Computed values

compound	system	method	remark	dissociation energy at 0 K [eV]
gas-phase dissociation TaCl4(NMe2)⁻ → TaCl4 + NMe2⁻	-	ωB97M-V//ωB97X-D3(BJ)	not checked against measurements	4.81
gas-phase dissociation SiCl3(OSiMe3)⁺ → SiCl3⁺ + OSiMe3	-	ωB97M-V//ωB97X-D3(BJ)	not checked against measurements	4.07
gas-phase dissociation Ir(C5Me5)(C2H4)⁻ → Ir(C2H4)⁻ + C5Me5	-	ωB97M-V//ωB97X-D3(BJ)	not checked against measurements; a ground state's spin is unsure; spin-contaminated	4.20
the gas-phase dissociation MeNO2⁻ → NO2⁻ + CH3	parent molecule: nitromethane	ωB97M-V//ωB97X-D3(BJ)	not checked against measurements	0.55
gas-phase bond cleavage in Si(O)HBr⁻ yielding Si(O)H + Br⁻	-	ωB97M-V//ωB97X-D3(BJ)	not checked against measurements	1.80
the gas-phase dissociation Te(OH)(OMe)⁺ → Te(OMe) + OH⁺	-	ωB97M-V//ωB97X-D3(BJ)	not checked against measurements	7.67
gas-phase dissociation SnF4(NHMe2)⁻ → SnF3(NHMe2)⁻ (as loosely held pieces) + F	-	ωB97M-V//ωB97X-D3(BJ)	not checked against measurements	2.88
TeCl⁺ + SH dissociation channel of isolated TeCl(SH)⁺	-	ωB97M-V//ωB97X-D3(BJ)	not checked against measurements	2.47
SiH⁻ + NiPr2 dissociation channel of gas-phase SiH(NiPr2)⁻	-	ωB97M-V//ωB97X-D3(BJ)	not checked against measurements; more diffuse functions might bind the anion more	2.93
the gas-phase dissociation AlH2(OiPr)⁺ → AlH(OiPr)⁺ + H	-	ωB97M-V//ωB97X-D3(BJ)	not checked against measurements	0.76
the gas-phase dissociation Si(O)MeCl⁻ → SiOCl⁻ + CH3	-	ωB97M-V//ωB97X-D3(BJ)	not checked against measurements	1.45
the gas-phase dissociation IBr⁺ → I + Br⁺	-	ωB97M-V//ωB97X-D3(BJ)	not checked against measurements	3.63
the gas-phase dissociation TeO2Cl2⁺ → TeOCl2⁺ + O	-	ωB97M-V//ωB97X-D3(BJ)	not checked against measurements; unsure, as CCSD(T) disagrees	1.05
decomposition of gaseous CHClI2⁻ (loosely associated fragments) into neutral CHI2 and the Cl⁻ anion	-	ωB97M-V//ωB97X-D3(BJ)	not checked against measurements	1.07
gas-phase elimination of the OH⁻ anion from SnO(OH)⁻ to leave SnO	-	ωB97M-V//ωB97X-D3(BJ)	not checked against measurements	3.02
the gas-phase dissociation SiHMeCl⁺ → SiHMe + Cl⁺	-	ωB97M-V//ωB97X-D3(BJ)	not checked against measurements	9.55
gas-phase dissociation Sn(tBu)⁺ → Sn⁺ + tBu	-	ωB97M-V//ωB97X-D3(BJ)	not checked against measurements	2.31
gas-phase dissociation HfPh(OMe)3⁺ (rearranged) → HfPh(OMe)2 + OCH3⁺ (rearranged)	-	ωB97M-V//ωB97X-D3(BJ)	not checked against measurements	4.66
fragmentation of gaseous NbF4Cl⁺ to NbF4⁺ and a neutral Cl atom	-	ωB97M-V//ωB97X-D3(BJ)	not checked against measurements	0.56
gas-phase dissociation SiH3CH2SiH2Me⁺ → CH3SiH2CH2SiH2 + H⁺	parent molecule: 1,3-disilabutane	ωB97M-V//ωB97X-D3(BJ)	not checked against measurements	7.75
the gas-phase dissociation ZnMe(OEt)⁺ → Zn(OEt)⁺ + CH3	-	ωB97M-V//ωB97X-D3(BJ)	not checked against measurements	2.53
gas-phase dissociation SnMe3(OAc)⁺ → SnMe3 + OAc⁺ (rearranged)	-	ωB97M-V//ωB97X-D3(BJ)	not checked against measurements	3.48
gas-phase dissociation Htfac⁻ → tfac + H⁻	parent molecule: trifluoroacetylacetone (enol), tfac: the neutral radical of the trifluoroacetylacetonato ligand	ωB97M-V//ωB97X-D3(BJ)	not checked against measurements	4.07
gas-phase dissociation SiHMeCl⁻ → SiHMe⁻ + Cl	-	ωB97M-V//ωB97X-D3(BJ)	not checked against measurements	4.78
gas-phase elimination of the OH⁻ anion from TiO(OH)2⁻ to leave TiO(OH)	-	ωB97M-V//ωB97X-D3(BJ)	not checked against measurements	4.68
gas-phase bond cleavage in RhOBr⁻ yielding RhBr + O⁻	-	ωB97M-V//ωB97X-D3(BJ)	not checked against measurements; unsure, as CCSD(T) disagrees	5.08
the gas-phase dissociation PCl2(OEt)⁻ → PCl(OEt) + Cl⁻	-	ωB97M-V//ωB97X-D3(BJ)	not checked against measurements	0.83
the gas-phase dissociation GeH3(SiH3)⁻ → GeH3 + SiH3⁻	-	ωB97M-V//ωB97X-D3(BJ)	not checked against measurements; the ion is at best metastable	1.23
gas-phase dissociation CH2=CMeCOOMe⁺ → CH3OCO + CH3CCH2⁺	parent molecule: methyl methacrylate	ωB97M-V//ωB97X-D3(BJ)	not checked against measurements	2.32
gas-phase bond cleavage in SiFCl3⁻ yielding SiFCl2 + Cl⁻	-	ωB97M-V//ωB97X-D3(BJ)	not checked against measurements	1.85
gas-phase dissociation Cu(acac)(C2H4)⁺ → Cu(acac)⁺ + C2H4	acac: acetylacetonato	ωB97M-V//ωB97X-D3(BJ)	not checked against measurements; the double hybrid and the other functionals disagree	1.54
gas-phase dissociation GeMe2Cl2⁻ → GeMeCl2 + CH3⁻	-	ωB97M-V//ωB97X-D3(BJ)	not checked against measurements	3.97